Computed values

Crystal; Case; Method; Remark; ¹⁷O quadrupole coupling constant (C_Q) [MHz]; Electric field gradient asymmetry parameter
amorphous InGaZnO4; "O atom (bonded to 2 In and 1 Ga; 2.86 Å from the defect) at an O vacancy holding one H (charge +1; as H on metal; the missing O was bonded to 2 Ga and 1 Zn; nearest metals Ga at 1.8 Å, Zn at 2.0 Å, Ga at 2.8 Å, In at 2.9 Å and In at 3.4 Å)"; DFT (r2SCAN); "such values missed their lab check; a learned potential made the glass; includes a lasting rearrangement of the glass"; 5.21; 0.34